According to r2SCAN+rVV10, a Si atom (in C6H15O3Si; bonded to 3 O, and to N of the surface) of the adsorbed product of the step N-H* + Si(OEt)4 → N-Si(OEt)3* + EtOH on β-Si3N4(0001) with 6.0 NH2 and 6.0 NH per nm² (coverage 0.67 per nm²) (remark: the product may have lower forms) has a bonded Si–O distance of 1.64 angstrom, a Si–N bond length to the surface of 1.69 angstrom and a height above the topmost non-hydrogen atom of the adsorbate-free surface of 1.6 angstrom.

At the r2SCAN+rVV10 level, a surface Si atom (bonded to O, Si and 2 Ge; 1.6 Å below the surface's top heavy atom; one of 2 alike) of Si0.5Ge0.5(100) with OH and H coadsorbed at the Si and Ge sites, respectively, of every dimer, on alternate sides of the row (remark: one random arrangement of the alloy) shows a bonded Si–O distance of 1.66 angstrom, a length of the Si–Si bond of 2.35 angstrom, a Si-Ge bond length (min) of 2.39 angstrom and a maximum Si–Ge bond length of 2.46 angstrom.

According to HSE06 at r2SCAN's lattice, an Al substitutional on Y neighboring a Si substitutional on Y in cubic Y2O3 (Ia-3, no. 206) (C1-symmetric defect with net charge -1) (remark: the structure may be metastable in r2SCAN) has a defect bond length d_Si-O (shortest) of 1.726 angstrom and a ⟨d(Al–O)⟩ over 3 O neighbors of the defect Al of 1.821 angstrom.

According to r2SCAN+rVV10, a surface Si atom (bonded to 3 O, and to O of the adsorbate; 2.3 Å below the adsorbate-free surface's top heavy atom) beside reacted O2 (turned into CH3O2 (with CH3 from the slab, on Si)) on α-cristobalite-type SiO2(101) with 4.9 CH3/nm² attached to surface silicon atoms (surface concentration Γ = 0.61 nm⁻²) (remark: other products may be lower) has a bonded Si–O distance of 1.61 angstrom and a Si–O bond length to the adsorbate of 1.66 angstrom.